{"compound": "cubic indium sesquioxide", "system": "Ga_In–Zn_In complex, charge -1, on the In site with 6 O at 2.18 Å and the In site with 6 O at 2.13 to 2.23 Å, atom: Ga with 6 O at 1.99 to 2.10 Å, part of the defect", "method": "PBEsol ΔSCF on r2SCAN geometries", "remark": "such values missed their lab check, which had only other elements", "ΔEB(Ga 2p) relative to Ga_In (q = 0) [eV]": -0.46}
{"compound": "wurtzite aluminium nitride", "space_group": "P6_3mc, hexagonal", "system": "Hf_Al–Li_Al complex, global-minimum configuration found for each charge state", "method": "r2SCAN", "remark": "not checked against measurements", "(+1/0) level relative to the valence band maximum [eV]": 0.26, "∂(ε(+1/0) − E_VBM)/∂P [meV/GPa]": -4, "d[EC − ε(+1/0)]/dP [meV/GPa]": 46}
{"compound": "a-GaZnO (Ga:Zn = 2:1)", "system": "O atom (bonded to 2 Ga and 1 Zn; 3.64 Å from the defect) at interstitial H (charge +1; as a hydroxyl; nearest metals Ga at 2.4 Å, Zn at 2.5 Å, Zn at 2.6 Å, Ga at 2.8 Å and Ga at 3.1 Å)", "method": "r2SCAN", "remark": "not checked against measurements; a learned potential made the glass; without the cell's charged background, about 0.2 eV higher per unit of positive charge; with the core hole its sign may differ", "initial-state oxygen 1s core-electron binding energy minus its mean value in the film without defects [eV]": 0.28, "initial-state O 1s core-level shift (CLS) from the same atom's binding energy in the pristine structure [eV]": 0.20}
{"compound": "CH3CH2I* dissociation to CH3CHI* + H* on CH2CHCH2/Mo(110) with 2.7 CH2CHCH2 species/nm²", "system": "periodic surface cell of 1.12 square nanometres", "method": "harmonic transition-state theory on r2SCAN+rVV10//rev-vdW-DF2", "remark": "the same calculation in rev-vdW-DF2 missed its lab check on clean surfaces' barriers; the barrier may be too high, as the path starts above the reactants' lowest state; any barrier to entering the layer is left out; may be too fast, as any rise to the separated fragments isn't counted; a reactant or product has no intact minimum; further bonds break past the saddle", "log₁₀ of the reaction probability per gas-surface collision at 300 °C, without blocking by the layer": -0.3}
{"compound": "OH-terminated α-cristobalite SiO2(101) bearing 4.9 single Si–OH groups per square nanometer", "system": "C atom (in C5O5W; bonded to O and W; C-O 1.15 Å, C-W 1.96 Å) of the adsorbed product of the step W(CO)6 → W(CO)5* + CO, 0.61 nm⁻² coverage", "method": "HSE06 ΔSCF on r2SCAN+rVV10 geometries", "remark": "its lab check passed, but had no case like this; the product may have lower forms", "C 1s BE (vs. E_vac of the adsorbate-free surface, one-point calibration to experiment) [eV]": 292.07}
{"compound": "γ-InSe (R3m) with Ge on 3.12% of the In sites (5.3×10²⁰ cm⁻³)", "system": "bulk layered crystal, periodic array of neutral dopants, site beside 3 Se and 1 In (in its layer's upper half, along z), at the undoped r2SCAN+rVV10 lattice, site symmetry 3m, no spin-orbit coupling", "method": "LAK on r2SCAN+rVV10 geometries", "remark": "not checked against measurements; another form is close in energy, and other methods may prefer it", "calculated ⟨E⟩ − Ev of the majority-spin impurity band in the bandgap [eV]": 0.87, "calculated in-gap impurity band minimum above the VBM (majority spin) [eV]": 0.71, "calculated top of the majority-spin in-gap impurity band relative to the VBM [eV]": 0.92, "majority-spin in-gap impurity band (IB) filling factor [%]": 100, "fraction of the majority-spin in-gap impurity band localized on Ge [%]": 22, "in-gap IB weight on the NN atoms of Ge (majority spin, ↑) [%]": 49}
{"compound": "supported Pd_3 cluster on NH2- and NH-covered β-Si3N4(10-10) (4.5 and 4.5 per nm², respectively)", "system": "lowest-energy geometry found, no chemical reaction with the support", "method": "r2SCAN+rVV10", "remark": "this method missed its lab check; may include a change of the surface itself; the flat form isn't level", "average adatom–adatom binding energy per atom of the cluster, isolated-adatom reference (positive = attractive) [eV]": 0.52, "adatom detachment energy (one atom, final state an isolated adatom) [eV]": 1.06}
{"compound": "Ir (iridium)", "space_group": "Fm-3m, cubic", "system": "solute Cd atoms", "method": "PBEsol on r2SCAN geometries", "remark": "the same calculation in r2SCAN missed its lab check on differences between solutes", "activation energy for vacancy-mediated diffusion at equilibrium, referenced to the most stable site [eV]": 4.30}
{"compound": "an adatom of Sc on free-standing monolayer 2H-MoTe2", "method": "dielectric-dependent range-separated hybrid r2SCAN", "remark": "the same atoms are lower as another defect; such values missed their lab check", "(+1/0) level relative to the valence band maximum [eV]": 1.34, "(+1/0) level's depth below the conduction band minimum [eV]": 0.57, "ε(+1/0) − E_vac [eV]": -4.06, "(0/-1) level relative to the valence band maximum [eV]": 1.65, "(0/-1) level's depth below the conduction band minimum [eV]": 0.26, "ε(0/-1) − E_vac [eV]": -3.75}
{"compound": "monoclinic HfO2", "space_group": "P21/c", "system": "S on O's site next to Sc on Hf's site, charge +3, on the O site with 3 Hf at 2.04 to 2.14 Å, atom: S with 2 O at 1.64 to 1.65 Å, 1 Sc at 2.48 Å and 4 Hf at 2.64 to 3.14 Å, part of the defect", "method": "r2SCAN ΔSCF", "remark": "such values missed their lab check, which had only other elements", "ΔEB(S 2p) relative to S_O (q = 0) [eV]": 5.54, "initial-state component of the S 2p XPS chemical shift, referenced to sulfur substituting for oxygen in the 0 charge state [eV]": 5.33, "final-state contribution to the S 2p core-level shift relative to S on the O site in charge state 0 [eV]": 0.21}
{"compound": "a-InZnO (In:Zn = 1:2)", "system": "Zn atom (neighbours O at 1.93, 1.95 and 1.98 Å; H at 1.87 Å; nearest metal Zn at 2.91 Å; 1.87 Å from the defect) at interstitial H (charge -1; as H on metal; nearest metals Zn at 1.9 Å, In at 1.9 Å, Zn at 1.9 Å, Zn at 3.2 Å and Zn at 3.2 Å)", "method": "HSE06 on r2SCAN geometries", "remark": "such values missed their lab check; a learned potential made the glass; usually not the lowest form at this charge; includes a lasting rearrangement of the glass", "C_Q (e²qQ/h) of ⁶⁷Zn [MHz]": 25.3, "electric field gradient asymmetry parameter": 0.37}
{"compound": "a Si vacancy near the interface of SiO2 on Si0.75Ge0.25(110) strained to Si", "system": "4.7 Å into the Si0.75Ge0.25 from interface 1, at a site bonded to 1 Ge + 3 Si", "method": "HISS", "remark": "one site in one model; one charge is only metastable; the same calculation in HSE06 missed its lab check", "ε(-1/-2) − E_VBM, Si0.75Ge0.25 [eV]": 1.20}
{"compound": "a Ge vacancy near the interface of SiO2 on Si0.5Ge0.5(001) strained to Si", "system": "2.0 Å into the Si0.5Ge0.5 from interface 2, at a site bonded to 1 Ge + 3 Si", "method": "TASK", "remark": "one site in one model; one charge is only metastable; a nearby site is lower; a lower state of another sort isn't counted; the defect moves or rebonds away from this site; includes a wider rearrangement of the stack; not converged with the cell's size; the same calculation in HSE06 missed its lab check", "ε(-1/-2) − E_VBM, Si0.5Ge0.5 [eV]": 0.75}
{"compound": "am-Ga2O3", "system": "Ga atom (neighbours O at 1.90, 2.01, 2.01, 2.05 and 2.18 Å; H at 1.73 Å; nearest metal Ga at 2.96 Å; 1.73 Å from the defect) at an O vacancy with one H 3.4 Å away (charge 0; as H on metal; the missing O was bonded to 3 Ga; the metals nearest to the vacant site are Ga at 2.2 Å, Ga at 2.4 Å, Ga at 2.6 Å, Ga at 3.1 Å and Ga at 3.3 Å)", "method": "r2SCAN", "remark": "not checked against measurements; a learned potential made the glass; this method's Ga and In couplings were 30 to 70% too small in two measured radicals; the isotropic part lacks core polarization; this form is never the stable one in HSE06", "A_iso(⁶⁹Ga) [MHz]": 45.5, "gallium-69 principal hyperfine value of least magnitude [MHz]": 43.1, "principal value of A(⁶⁹Ga) with the second-largest magnitude [MHz]": 43.4, "largest-magnitude principal value of the ⁶⁹Ga hyperfine tensor [MHz]": 49.9}
{"compound": "a-InZnO (In:Zn = 2:1)", "system": "In atom (with a share of the trapped electrons; neighbours O at 2.19, 2.20, 2.21 and 2.21 Å; nearest metal Zn at 2.62 Å; 3.95 Å from the defect) at interstitial H (charge -1; as a hydroxyl; nearest metals Zn at 2.5 Å, In at 2.6 Å, In at 2.6 Å, Zn at 2.7 Å and In at 2.9 Å)", "method": "HSE06 ΔSCF on r2SCAN geometries", "remark": "not checked against measurements; a learned potential made the glass; it may ionize in a larger cell; metals trap two of the electrons, and in HSE06 such forms are almost never as stable as charge +1; includes a lasting rearrangement of the glass; without the cell's charged background, about 0.2 eV higher per unit of positive charge", "In 3d core-level binding energy shift relative to the In average in the defect-free film [eV]": -0.57}
{"compound": "OH-terminated amorphous InGaZnO4 (6.9 OH nm⁻²)", "system": "band of the bend of OH bonded to Ga (the lower in wavenumber of 2 such; one mode per cell) at the reacting site before the step O-H* + WF6 → O-WF5* + HF, slab model with a cell area of 1.2 nm²", "method": "rev-vdW-DF2", "remark": "such values missed their lab check in r2SCAN+rVV10; one small patch, and a learned potential made the glass", "harmonic vibrational wavenumber ν̃ [cm⁻¹]": 824}
{"compound": "Si(111) surface with all other sites capped by H", "system": "band of the wag of SiH2 bonded to two Si (one mode per cell) at the reacting site after the step Si2H6(g) → Si2H5* + H* (at two neighbouring top atoms (bare Si and bare Si)), slab model with a cell area of 1.2 nm²", "method": "PBEsol", "remark": "not checked against measurements; the product may have lower forms", "IR band intensity per simulation cell (electric field along the surface normal) [km/mol]": 57}
{"compound": "Co at the coincidence interface of Ir(111) with N-terminated wurtzite AlN(000-1)", "system": "one solute atom per 0.77 nm², matched at 4:3 surface cells, rotated by 30°, AlN strained by 1% and 1%", "method": "PBEsol", "remark": "the same calculation in r2SCAN missed its lab check; an idealized interface, with no sites tried inside the AlN; the fracture surfaces are metastable", "Rice-Wang change in work of separation per solute atom, solute on the Ir fracture surface (negative if embrittling) [eV]": -1.48}
{"compound": "CaO (calcia)", "space_group": "Fm-3m, cubic", "system": "stretched along [100], otherwise unconstrained", "method": "PBEsol", "remark": "past the first instability in r2SCAN", "true stress at 10% tensile strain [GPa]": 11.1, "true stress at 12.5% tensile strain [GPa]": 11.9, "true stress at 15% tensile strain [GPa]": 12.4, "true stress at 17.5% tensile strain [GPa]": 12.5, "true stress at 20% tensile strain [GPa]": 12.4, "true stress at 22.5% tensile strain [GPa]": 12.2}
{"compound": "4L GaS (AbbA/BccB/CbbC/BccB)", "system": "stacking sequence read from the bottom up, capital letters denote anions", "method": "HSE06 on r2SCAN+rVV10 geometries", "remark": "not checked against measurements", "Γ-point valence band edge referenced to the upper vacuum level [eV]": -6.282, "contribution of layer 1 from the bottom to the valence band maximum [%]": 14, "contribution of layer 2 from the bottom to the valence band maximum [%]": 37, "contribution of layer 3 from the bottom to the valence band maximum [%]": 36, "contribution of layer 4 from the bottom to the valence band maximum [%]": 13, "conduction band minimum at M relative to the top vacuum level [eV]": -3.746}
{"compound": "reaction AlH(CH3)2* → AlH(CH3)* + CH3* on Al/Ir-terminated IrAl(110) precovered with 7.8 CH3 per nm²", "system": "periodic surface cell of 1.02 square nanometres", "method": "rev-vdW-DF2", "remark": "this method puts whole depositions too far uphill; an adsorbed state may be short-lived; the surface itself rearranges; the layer rearranges into a higher form than its reference, and a lower one may exist", "reaction energy at infinite separation of the adsorbed species [eV]": 0.34}
{"compound": "HfSiO4 (hafnium(IV) silicate)", "space_group": "I4_1/amd, tetragonal", "system": "P_Si–Ti_Hf complex, charge -2, spin 1/2, about C1 symmetry, nucleus: O with 1 Si at 1.62 Å, 1 Ti at 2.05 Å and 1 Hf at 2.21 Å, 2.05 Å from the atom with the most spin", "method": "HSE06", "¹⁷O principal hyperfine coupling constant (smallest in magnitude) [MHz]": 3.48, "¹⁷O A-tensor eigenvalue of intermediate magnitude [MHz]": 6.25, "largest-magnitude principal value of the ¹⁷O hyperfine tensor [MHz]": 8.41, "core-polarization contribution to the ¹⁷O isotropic hyperfine coupling constant [MHz]": -0.04}
{"compound": "HfO2/SiO2 bilayer on (001) silicon", "system": "O atom (bonded to 1 Si at 1.67 Å and 2 Hf at 2.11 to 2.27 Å; 4.7 Å from the defect's centre; 0.4 Å into the amorphous SiO2 from the SiO2/HfO2 interface nearest the channel's upper face) at an O vacancy (charge +2; 0.5 Å into the amorphous SiO2 from the SiO2/HfO2 interface nearest the channel's upper face) in a stack", "method": "r2SCAN ΔSCF on HSE06 geometries", "remark": "atoms' shifts narrowly missed their lab check; one small model of the interface; includes a wider rearrangement of the stack; the defect has rebonded away from its first site; a final state kept from drawing electrons into an empty level; not converged with the cell's size", "O 1s chemical shift relative to the same atom in the absence of the defect [eV]": 1.30}
{"compound": "rhombohedral aluminum trifluoride", "system": "Au_i defect", "method": "HSE06", "remark": "a lower state may be missing; a further charge may be stable; this method missed its lab check", "highest stable charge state [e]": 2, "lowest value of q among the stable charge states [e]": -1}